ReAg2Cl6 (R-3) | r²SCAN+rVV10 shifted to the HSE06 gap | RI (long-wavelength limit): 2.13 | optical permittivity ε_opt: 4.53 | n(589 nm): 2.25 | Δn (long-wavelength limit): 0.066 | birefringence (λ = 589 nm): 0.092 | direct-transition absorption onset at α = 1 × 10⁴ cm⁻¹: 2.78 eV